First-principles data

Calculations on gaseous Cr(C6H6)(CO)2 (name: (benzene)dicarbonylchromium) with r2SCAN-D4//ωB97X-D3(BJ) (remark: a ground state's spin is unsure) yield an electronic energy of the singlet state with respect to the triplet state of 0.13 eV.
Calculations on gaseous Co(acac)(CO) (name: (acetylacetonato)(carbonyl)cobalt) with ωB97M-V//ωB97X-D3(BJ) (remark: the singlet is spin-contaminated, so the true gap is probably about twice this) yield an electronic energy of the singlet state with respect to the triplet state of 0.49 eV.